At the r2SCAN level, CrGe (space group P213) (+1.5% biaxial strain in the (001) plane) shows an average DOS within approximately ±0.2 eV of the Fermi level of 0.493 states/eV per atom, a spin polarization around the Fermi energy of -56.11 %, a highest spin moment of any atom of 2.087 Bohr magnetons, a strain-induced change in total energy of 5.364 meV/atom and an average of the two in-plane principal stresses (tension taken as positive) of 4.159 GPa.
According to HSE06, BiZrLa (space group P4/nmm) has an average DOS within approximately ±0.2 eV of the Fermi level of 0.720 states/eV per atom, a polycrystalline shear modulus in the Voigt-Reuss-Hill approximation of 35.63 GPa, a VRH-averaged elastic modulus E of 91.91 GPa, an elastic stiffness c11 of 104.0 GPa, an elastic stiffness c12 of 67.93 GPa and an elastic stiffness c13 of 44.93 GPa.
At the r2SCAN level, AlCu2 (space group I4/mmm) (using the Au2Al cell parameters) shows an average DOS within approximately ±0.2 eV of the Fermi level of 0.298 states/eV per atom and an average band velocity magnitude at E_F of 10.08 10⁵ m/s.
According to optB88-vdW, Al2Ru4TaTi (space group P4/mmm) has an average DOS within approximately ±0.2 eV of the Fermi level of 0.623 states/eV per atom.